Simulation summary

* CaGe2O5 [Pbam], C substituting for O (site 3 of 4), 1 in 20: optB86b-vdW (remark: doubtful: it includes the strain energy of another functional's geometry) substitution energy 7.0 eV